{"formula": "Be2KP2", "sg": "I4/mmm", "case": "element: K", "xc": "PBEsol, harmonic", "PBEsol rms displacement of K along one axis at 298 K [Å]": 0.131}